crystal & symmetry & case & method & remark & result \\
\hline
MgO6PoSr2 & No. 12 & neutral polonium-on-strontium antisite defect, 30 atoms per supercell, pure elements as reference & HSE06 & doubtful: it includes the strain energy of another functional's geometry & formation energy E_f 5.38 eV \\
Sc5Si3 & No. 193 & - & mTASK & - & density of states within about 0.4 eV of the Fermi energy 0.475 states/eV per atom \\
MgTe4Y2 & No. 141 & bismuth-on-magnesium substitution, 1 in every 4 substituted & r2SCAN & - & ΔE_sub 3.00 eV \\
(11-20) CSScY surface & No. 160 & slab thickness = 3.6 Å & r2SCAN & - & E_vac − E_VBM 3.65 eV \\